DFT results

HSE06 run on Si7Se12S2 (I-4) finished: high-frequency dielectric constant ε∞ = 2.94, min. optical phonon freq. (Γ point) = 24 cm^-1, max. Gamma-point phonon frequency (incl. LO/TO splitting) = 539 cm^-1
r2SCAN+rVV10 run on Sc3AlO (Pm-3m) finished: modulus of rigidity = 72 GPa, Young modulus = 178 GPa
r2SCAN run on La4LuBiV6O24 (I-4m2) finished: magnetization M = 0.00 Bohr magnetons per atom
r2SCAN+rVV10 run on Zr3TiO8 (P21) finished: bulk modulus B0 = 131 GPa
Boltzmann equation in PET-MAD, on a structure that the potential relaxed and DFT didn't run on Li4CuAgSb2 (P-4m2), temperature: 300 finished: wave-like tunneling fraction of κL at 300 K from the Boltzmann transport equation with a machine learning potential = 9.92 %, four-phonon scattering fraction for heat-carrying phonons at 300 K (BTE, MLIP) = 14.7 %, κ-weighted median phonon MFP (MLIP, BTE, 300 K) = 13.2 nm, κph(300 K) along a from Boltzmann transport with a machine-learned force field = 2.04 W/mK, κL along b at 300 K (BTE, MLIP) = 2.04 W/mK, phonon thermal conductivity along the c axis at 300 K from the BTE with an ML potential = 2.24 W/mK
r2SCAN run on AlGe2Si2As(01-13) surface (P3m1) (remark: may be polar) finished: specific surface energy = 1.30 J m-2
r2SCAN run on BeAl2SiO6 (P-1) finished: D_calc = 3.63 g cm⁻³, energy above the lowest-energy combination of other phases = 41 meV per atom, E_coh = 6.40 eV per atom
r2SCAN run on Ru3Sn4Sb3(2 1 1) surface (Im-3m) finished: specific surface energy = 0.97 J m-2
r2SCAN run on Nb6IrSi (Pmna) finished: magnetization M = 0.00 Bohr magnetons per atom
r2SCAN run on Li2Ba3Fe4As6 (C2/m) finished: highest magnetic moment on any atom = 3.04 Bohr magnetons, μ_0M_s = 0.00 T, energy of the lowest non-ferromagnetic order relative to the ferromagnetic state = -333 meV per magnetic atom
HSE06 run on CsAg3S2 (P-3m1) finished: theoretical min. direct gap = 3.26 eV
r2SCAN+D4 run on PtAuTe2 (R3m) finished: modulus of rigidity = 26 GPa, Young modulus = 67 GPa
PBEsol run on Rh2Te (Pnma) finished: modulus of rigidity = 28 GPa, Young modulus = 79 GPa
r2SCAN run on Ca2Mg2Zn15(10-14) surface (R-3m) finished: specific surface energy = 0.98 J m-2
Boltzmann equation in r2SCAN run on Sc2WO6 (P42/mnm) finished: proportion of κL due to wave-like phonon tunnelling at 300 K (Boltzmann equation, r2SCAN) = 6.16 %, ratio of maximum to minimum directional lattice thermal conductivity at 300 K from the Boltzmann transport equation with the r2SCAN functional = 1.09, 300 K lattice thermal conductivity (LTC) in the lowest-κ direction from r2SCAN Boltzmann transport calculations = 9.58 W/mK, average relative linewidth ⟨Γ/ω⟩ at 300 K from the r2SCAN phonon Boltzmann equation = 2.29 %, average lattice thermal conductivity at 300 K (r2SCAN) = 10.1 W/mK
AMSET without the carriers' screening of phonons (r2SCAN's bands fitted to HSE06's, with spin-orbit coupling) run on Cu2ZnTiTe4 (P31), temperature: 900, bands: hse06, carriers: holes, doping: 19 finished: hole mobility at 900 K (AMSET) = 15 cm2/V·s, hole mobility μh at 900 K along the second-highest-mobility axis (AMSET) = 16 cm2/V·s, relative contribution of polar optical phonons to hole scattering in the pure crystal at 900 K = 94 %, 1/τ_POP (holes, pure crystal, 900 K) = 73.5 per ps, hole mobility at p = 10¹⁹ cm⁻³ and 900 K (AMSET) = 11 cm2/V·s, electrical conductivity σ computed with AMSET for 10¹⁹ cm⁻³ hole doping at 900 K = 17 S/cm
r2SCAN run on PtSbAs(0 1 0) surface (Pca21) finished: specific surface energy = 0.94 J m-2
r2SCAN run on Nd2Zn5Ge3 (Amm2) finished: D_calc = 7.35 g cm⁻³, electronic DOS g(EF) = 0.326 per eV per atom
Boltzmann equation in r2SCAN run on CaGa2AlON3 (P3m1), temperature: 300 finished: directionally averaged lattice thermal conductivity κL at 300 K from the r2SCAN phonon BTE = 47.13 W/mK, lowest directional κL at 300 K (r2SCAN) = 33.2 W/mK, ratio of maximum to minimum directional lattice thermal conductivity at 300 K from the Boltzmann transport equation with the r2SCAN functional = 1.63, average relative linewidth ⟨Γ/ω⟩ at 300 K from the r2SCAN phonon Boltzmann equation = 0.50 %, proportion of κL due to wave-like phonon tunnelling at 300 K (Boltzmann equation, r2SCAN) = 0.00 %
r2SCAN run on NbVTc2 (Fm-3m) finished: formation energy = -0.39 eV per atom
G0W0@r2SCAN (with r2SCAN's spin-orbit coupling added) run on AlTeBr (Pbca) finished: theoretical minimum direct band gap (G0W0+SOC) = 4.66 eV, theoretical Eg,dir − Eg (G0W0+SOC) = 0.13 eV
PBEsol run on shandite-type Ni3In2Se2 finished: magnetization M = 0.00 Bohr magnetons per atom
r2SCAN+rVV10 run on B1 ytterbium telluride finished: bulk modulus B0 = 45 GPa; vs measured: bulk modulus = 46 GPa (298 K)
r2SCAN run on PbSc3Te6 (R-3) finished: energy above the lowest-energy combination of other phases = 55 meV per atom
r2SCAN+rVV10 run on BaCa2P2 (P-3m1), (10-12) surface finished: specific surface energy = 0.73 J m-2
r2SCAN run on Sc2HO (I41/amd) finished: D_calc = 3.92 g cm⁻³, energy above the lowest-energy combination of other phases = 138 meV per atom, electronic DOS g(EF) = 0.46 per eV per atom
r2SCAN run on Li4Zn2GaAl (P-4m2) finished: modulus of rigidity = 42 GPa, Young modulus = 98 GPa
PBEsol run on BiAsSe2(11-26) surface (R-3m) (remark: perhaps lowered by a distortion) finished: specific surface energy = 0.15 J m-2
r2SCAN+rVV10 run on CdSb2 (I4122), temperature: 300 finished: lattice thermal conductivity along the most conductive direction at 300 K (BTE, r2SCAN) = 2.52 W/mK, lattice contribution to the thermal conductivity at 300 K (directional average, single isotope per element, r2SCAN + BTE) = 1.73 W/mK, 4ph scattering rate Γ_4ph normalised by the total rate for heat-carrying modes at 300 K (BTE with r2SCAN force constants) = 15.0 %, phonon mean-free-path at a normalised accumulated thermal conductivity of 0.5 at 300 K (Peierls–Boltzmann equation, r²SCAN) = 43.9 nm, a-axis lattice thermal conductivity at 300 K (r2SCAN, phonon BTE) = 1.33 W/mK, κph(300 K) parallel to b from the Peierls–Boltzmann equation at the r²SCAN level = 1.33 W/mK
PBEsol run on Hf2B2N (R-3m) finished: modulus of rigidity = 215 GPa, Young modulus = 508 GPa
r2SCAN run on Y2HfN3 (Immm) finished: D_calc = 8.22 g cm⁻³, energy above the lowest-energy combination of other phases = 22 meV per atom, E_coh = 6.79 eV per atom, electronic DOS g(EF) = 0.18 per eV per atom
Boltzmann equation in r2SCAN run on lutetium oxide (Lu2O3) (Ia-3) finished: proportion of κL due to wave-like phonon tunnelling at 300 K (Boltzmann equation, r2SCAN) = 8.00 %, ratio of maximum to minimum directional lattice thermal conductivity at 300 K from the Boltzmann transport equation with the r2SCAN functional = 1.00, 300 K lattice thermal conductivity (LTC) in the lowest-κ direction from r2SCAN Boltzmann transport calculations = 13.79 W/mK, mean fractional phonon linewidth ⟨Γ/ω⟩ at T = 300 K from r²SCAN = 1.3 %, average lattice thermal conductivity at 300 K (r2SCAN) = 13.79 W/mK; vs measured: thermal conductivity = 12.6 W/(m K) (single crystal, undoped)